Calculated properties

Sc5PtNi4 (P4/mmm), (110) surface, 8.9 Å film / r2SCAN / average nearest-neighbour interatomic distance 2.592 Å / slab thickness between the outermost nuclei 7.007 Å / minimum nearest-neighbour distance 2.501 Å
Hf3Zr4CN6 (P1), neutral N vacancy (site 2 of 6), 28-atom cell, from the pure elements / PET-MAD-S 1.6 (machine-learned potential) / E_form 3.38 eV
Pd2Ni3GeSi3 (Amm2, No. 38) / r2SCAN (remark: doubtful: it includes the strain energy of another functional's geometry) / ΔE_f -0.34 eV atom⁻¹
La2Cu3Ga6 (P31m, No. 157) / SOGGA / electronic density of states near the Fermi level (within about 0.4 eV) 0.543 states/eV per atom
Ag7Cu2 (C2/m, No. 12), neutral Ag vacancy (site 3 of 4), 36-atom cell, Cu-rich / BEEF-vdW (remark: doubtful: it includes the strain energy of another functional's geometry) / E_form 0.60 eV
Rb2PtAs2 (C2/c, No. 15), neutral Li interstitial, 30-atom cell, from the pure elements / PET-OMat-S (machine-learned potential) / E_form -0.25 eV
InAlGaBP4 (Pm, No. 6) / r2SCAN / K_0 88 GPa
Hf4BN3 (Pm-3m, No. 221), neutral Hf vacancy (next to 6 N), 32-atom cell / LDA / electronic density of states near the Fermi level (within about 0.4 eV) 0.211 states/eV per atom
TaCo4Al5 (P4/mmm, No. 123) / r2SCAN / calculated band-gap energy 0.00 eV
Ti4TaMn (C2/m) / r2SCAN / mean atomic volume 15.9 A^3/atom
AgInGeO4 (I-4), (100) surface, 13.5 Å film / r2SCAN / ionization potential 7.33 eV
Co4NiCu (P3m1) / EAM (force field) / elastic modulus C44 56.20 GPa / Poisson's ratio from the Hill-averaged bulk and shear moduli 0.327
ordered AlAs0.6Sb0.4 (Cm, No. 8), Sn incorporated on the Sb sublattice, 1 in 6 / r²SCAN50 (remark: doubtful: a missing or small moment may come from starting with too little spin, or none) / calculated widest gap in the density of states around E_F 1.095 eV / total spin magnetic moment of the cell 0.000 μ_B / largest local spin magnetic moment μ_spin 0.000 μ_B
NiCu5 (C2/m, No. 12) / PBEsol / electronic density of states near the Fermi level (within about 0.2 eV) 0.439 states/eV per atom
Ge7C (Pmm2), P substituting for Ge (site 2 of 5), 14.3% P / r2SCAN / cell length a 3.887 Å / length of lattice vector b 7.738 Å / c 5.130 Å / ⟨d_NN⟩ at the dopant site 1.834 Å / volumetric strain based on volume per atom -2.298 %
CaHI (P4/nmm, No. 129), sheet, 3 layers / HSE06+D3 (remark: doubtful: the cell may not be fully relaxed) / ionization potential 6.99 eV
YRu4P2 (001) surface (P42/mnm, No. 136), 7.5 Å film / r2SCAN / electronic density of states near the Fermi level (within about 0.2 eV) 0.990 states/eV per atom
FeCoAl (P3m1, No. 156), neutral Fe vacancy (8-fold site), 36-atom cell / r2SCAN (remark: doubtful) / total spin magnetic moment of the cell 40.48 μ_B
Ga2Se2Te (I41md, No. 109), In incorporated on the Ga sublattice, 1 in 12 / LDA (remark: doubtful: it includes the strain energy of another functional's geometry) / energy of substitution 0.22 eV
Sc3SnO (100) surface (P4/mbm, No. 127), 12.3 Å film / HSE06 (remark: doubtful: it includes the strain energy of another functional's geometry) / surface energy σ 1.27 J/m^2
Sr2InAu3Sn4 (P-4m2, No. 115) / r2SCAN / calculated density 8.738 g/cm^3 / average nearest-neighbour interatomic distance 2.915 Å / average nearest-neighbor distance around Sn (CN = 4) 2.833 Å
W3Mo (P4/nmm) / HSE06 / electronic density of states near the Fermi level (within about 0.2 eV) 0.367 states/eV per atom
LaIrZn (Pnma), (100) surface, 10.6 Å film / PBEsol / surface energy σ 1.62 J/m^2
Y6C2PS3 (010) surface (C2/m, No. 12), 11.3 Å film / r²SCAN+SOC / electronic density of states near the Fermi level (within about 0.2 eV) 0.431 states/eV per atom